DFT results

With PBEsol ΔSCF on HSE06 geometries, we obtain for a Si atom (bonded to 2 O at 1.64 to 1.67 Å, 1 N at 1.73 Å and 1 Si at 2.42 Å; 1.5 Å from the defect's centre; 1.5 Å into the amorphous Si4O5N2 from the interface) at an N vacancy (charge 0; spin moment 1 μB; 0.4 Å into the amorphous Si4O5N2 from the interface) in a stack of Si₄O₅N₂ on (001)-oriented Si (remark: atoms' shifts narrowly missed their lab check; one small model of the interface; the frozen core made Si's shifts 12% too large in test molecules; includes this model's interface dipole) a Si 2p initial-state shift with respect to the average binding energy in the interior of the silicon without the defect of 1.34 eV and a final-state relaxation part of the Si 2p chemical shift vs. the average line inside defect-free silicon of 0.96 eV.
With PBEsol ΔSCF on HSE06 geometries, we obtain for a Si atom (bonded to 4 C at 1.74 to 1.90 Å; 2.8 Å from the defect's centre; 3.7 Å into the 4H-SiC from the interface at the Si face (0001) of 4H-SiC) at a Si vacancy (charge +1; spin moment 1 μB; 5.8 Å into the 4H-SiC from the interface at the Si face (0001) of 4H-SiC) in a stack of SiO₂ on polar 4H-SiC surfaces (remark: atoms' shifts narrowly missed their lab check; one small model of the interface; atoms move off their sites; the frozen core made Si's shifts 12% too large in test molecules) a Si 2p chemical shift due to initial-state effects, relative to the same atom in the defect-free system of 0.62 eV and a Si 2p ΔBE, final-state part (with defect minus without, same atom) of -0.14 eV.
With PBEsol ΔSCF on HSE06 geometries, we obtain for a Si atom (bonded to 3 Si at 2.35 to 2.37 Å and 1 Ge at 2.39 Å; 3.9 Å from the defect's centre; 7.3 Å into the Si0.75Ge0.25 from the Si0.75Ge0.25/SiO2 interface at the channel's upper face) at a Si vacancy (charge 0; spin moment 2 μB; 7.3 Å into the Si0.75Ge0.25 from the Si0.75Ge0.25/SiO2 interface at the channel's upper face) in a stack of HfO₂ with an interfacial layer of SiO₂ on Si₀.₇₅Ge₀.₂₅(001) strained to match silicon (remark: atoms' shifts narrowly missed their lab check; one small model of the interface; the alloy is an ordered stand-in; the frozen core made Si's shifts 12% too large in test molecules) an initial-state Si 2p CLS vs. the mean line of the defect-free Si₀.₇₅Ge₀.₂₅ interior of -0.10 eV and a screening part of ΔBE(Si 2p) vs. avg. BE inside defect-free Si₀.₇₅Ge₀.₂₅ of -0.05 eV.